DFT results

With r²SCAN, we obtain for an O atom (bonded to 1 In and 2 Ga; to 1 In, 2 Ga and 1 Zn without the defect; 2.67 Å from the defect) at an O vacancy (charge +2; the missing O was bonded to 3 In and 1 Zn; nearest metals In at 2.3 Å, In at 2.3 Å, Zn at 2.6 Å, In at 2.6 Å and In at 3.7 Å) in amorphous oxide with a metal composition of In:Ga:Zn = 5:1:3 (remark: such values missed their lab check; a learned potential made the glass) a nuclear quadrupole coupling constant C_Q of ¹⁷O of 4.51 MHz and a quadrupolar asymmetry of 0.37.